{"compound": "Ga3PAs2", "space_group": "P3m1, trigonal", "method": "DFT (PBE)", "polycrystalline transverse sound velocity [km/s]": 3.044, "Debye temperature (elastic) [K]": 354.2}
{"compound": "diamond-cubic Ge", "space_group": "Fd-3m", "method": "DFT (PBEsol)", "polycrystalline transverse sound velocity [km/s]": 3.009, "Debye temperature (elastic) [K]": 348.4, "measured": "transverse speed of sound = 3.26 km/s, Debye temperature = 366 K (cubic, 300 K)"}
{"compound": "LiSbTe2", "space_group": "Fd-3m, cubic", "method": "PET-OMat-S (machine-learned potential)", "polycrystalline transverse sound velocity [km/s]": 1.795, "Debye temperature (elastic) [K]": 194.1}
{"compound": "Ga2Li", "space_group": "Fm-3m, cubic", "method": "DFT (PBE)", "remark": "doubtful", "polycrystalline transverse sound velocity [km/s]": 1.167, "Debye temperature (elastic) [K]": 150.6}
{"compound": "MgZn3Se4", "space_group": "Pmm2", "method": "PBE+D3(BJ)", "polycrystalline transverse sound velocity [km/s]": 2.157, "Debye temperature (elastic) [K]": 249.0}
{"compound": "fcc Fe", "space_group": "Fm-3m", "method": "DFT (PBE)", "remark": "not the ground state", "polycrystalline transverse sound velocity [km/s]": 4.002, "Debye temperature (elastic) [K]": 601.8, "measured": "Fe (Im-3m): transverse speed of sound = 3.26 km/s; Fe (bcc, Im-3m): Debye temperature = 457 K (0 K, calorimetric)"}
{"compound": "CdCsF2I", "space_group": "Pmmm, orthorhombic", "method": "DFT (PBE)", "polycrystalline transverse sound velocity [km/s]": 1.496, "Debye temperature (elastic) [K]": 165.2}
{"compound": "ordered AlP0.75As0.25", "space_group": "P-4m2, tetragonal", "method": "DFT (PBE)", "polycrystalline transverse sound velocity [km/s]": 4.122, "Debye temperature (elastic) [K]": 490.4}
{"compound": "ordered GaP0.75As0.25", "space_group": "Amm2, orthorhombic", "method": "r2SCAN+D4", "polycrystalline transverse sound velocity [km/s]": 3.522, "Debye temperature (elastic) [K]": 423.8}
{"compound": "ordered In0.5Al0.5As0.75P0.25", "space_group": "Pm, monoclinic", "method": "DFT (r2SCAN)", "polycrystalline transverse sound velocity [km/s]": 2.886, "Debye temperature (elastic) [K]": 327.9}
{"compound": "Al4PAs3", "space_group": "P3m1", "method": "DFT (PBE)", "polycrystalline transverse sound velocity [km/s]": 3.488, "Debye temperature (elastic) [K]": 406.9}
{"compound": "Cu2GeSe3", "space_group": "Cm, monoclinic", "method": "SevenNet-l3i5 (machine-learned potential)", "polycrystalline transverse sound velocity [km/s]": 1.678, "Debye temperature (elastic) [K]": 199.9, "measured": "Cu2GeSe3 (Imm2): transverse speed of sound = 2.41 km/s (298 K, ultrasonic); Cu2GeSe3 (tetragonal): Debye temperature = 168 K (300 K)"}
{"compound": "Si6Ge5Sn", "space_group": "Cm, monoclinic", "method": "GFN1-xTB (tight binding)", "polycrystalline transverse sound velocity [km/s]": 3.030, "Debye temperature (elastic) [K]": 351.2}
{"compound": "LuSbO4", "space_group": "P21212, orthorhombic", "method": "DFT (PBE)", "polycrystalline transverse sound velocity [km/s]": 2.803, "Debye temperature (elastic) [K]": 398.5}
{"compound": "CSi9", "space_group": "I-4", "method": "DFT (PBE)", "polycrystalline transverse sound velocity [km/s]": 5.468, "Debye temperature (elastic) [K]": 688.1}
{"compound": "CoCO3", "space_group": "R-3c, rhombohedral", "method": "DFT (PBE)", "polycrystalline transverse sound velocity [km/s]": 3.489, "Debye temperature (elastic) [K]": 547.7}